Computed values

SnNbS₄ (#164), Ga substitutional on Sn (Ga_Sn), site fraction 1/4 | PBE+D3(BJ) | mean density of states in a window of roughly ±0.4 eV centred on EF 0.436 states/eV per atom
RuTiO₄ (#113) | DFT (PBE) | mean density of states in a window of roughly ±0.4 eV centred on EF 0.524 states/eV per atom
GaInScZr₃ (#156) | DFT (PBE) | mean density of states in a window of roughly ±0.4 eV centred on EF 1.101 states/eV per atom | mixing enthalpy with respect to P6̄m2 Sc₄InGa and P6̄m2 Zr₄InGa 35.37 meV per atom
PtTiSe₂Te₂ (#6), S substitutional on Se (S_Se) (next to 1 Pt and 2 Ti), site fraction 1/8 | rev-vdW-DF2 | mean density of states in a window of roughly ±0.4 eV centred on EF 0.339 states/eV per atom
WVCN (#160), O substitutional on N (O_N), 14.3% O-doped | r2SCAN+rVV10 | mean density of states in a window of roughly ±0.4 eV centred on EF 0.478 states/eV per atom
Sn3Ge2Si (P3m1), P substituting for Ge (next to 4 Sn), 25% P | DFT-LDA | mean density of states in a window of roughly ±0.4 eV centred on EF 0.193 states/eV per atom
GeSi₂C₂Sn (#156), neutral vacancy on the Ge sublattice (V_Ge), 24 atoms/cell | DFT (PBEsol) | mean density of states in a window of roughly ±0.4 eV centred on EF 0.169 states/eV per atom
MoNb₃S₄Se₄ (#6) | PBE+D3(BJ) (remark: doubtful) | mean density of states in a window of roughly ±0.4 eV centred on EF 0.576 states/eV per atom
NbO (#221), Sb substitutional on Nb (Sb_Nb), site fraction 1/12 | r2SCAN meta-GGA | mean density of states in a window of roughly ±0.4 eV centred on EF 0.334 states/eV per atom
hcp Au (#194), substitutional In (In_Au), site fraction 1/36 | DFT (PBEsol) | mean density of states in a window of roughly ±0.4 eV centred on EF 0.304 states/eV per atom
Al₇Cu (#12), In substitutional on Al (In_Al) (site 1 of 4), site fraction 1/21 | PBE+D3 | mean density of states in a window of roughly ±0.4 eV centred on EF 0.375 states/eV per atom
PdSi (#198), As substitutional on Si (As_Si), site fraction 1/16 | revTPSS | mean density of states in a window of roughly ±0.4 eV centred on EF 0.375 states/eV per atom